InGaZnO4 (R3m) with Ge on 11.1% of the In sites (1.4×10²¹ cm⁻³), crystal with Ga and Zn in separate layers, periodic array of neutral dopants, at the undoped r2SCAN lattice, no spin-orbit coupling by HSE06 on r2SCAN geometries (remark: not checked against measurements) => electron Fermi energy (E<sub>F</sub> − E<sub>c</sub>) from the unperturbed host band structure at the same carrier concentration 1.329 eV, DOS at the Fermi level in the rigid-band approximation (undoped host, same electron density) 2e+21 per eV per cm³
rhombohedral (R3m) InGaZnO<sub>4</sub> in which 6.25% of the Zn is replaced by Ti ([Ti] = 7.7×10²⁰ cm⁻³), crystal with separate Ga and Zn layers, neutral dopants in a periodic supercell, undoped r2SCAN lattice parameters, without SOC by r2SCAN (remark: not checked against measurements; the Fermi level is uncertain) => E<sub>F</sub> relative to the CB edge 1.374 eV
P63mc GaN containing 2.7×10²¹ cm⁻³ of O_N substitutional defects (6.25% of N sites), periodic dopants in charge state q = 0, undoped lattice parameters from r2SCAN, w/o SOC by r2SCAN (remark: not checked against measurements) => E<sub>F</sub> − E<sub>C</sub> (undoped host with the same number of electrons in jellium) 1.897 eV
InP (F-43m) at 6.25% Si occupancy of the In site (1.2×10²¹ Si atoms per cm³), periodically arranged neutral impurities, cell dimensions from r2SCAN+rVV10 for the undoped crystal, no spin-orbit interaction by LAK on r2SCAN geometries (remark: not checked against measurements; the sampled k-points may miss some valleys) => E<sub>F</sub> − E<sub>C</sub> (undoped host with the same number of electrons in jellium) 0.907 eV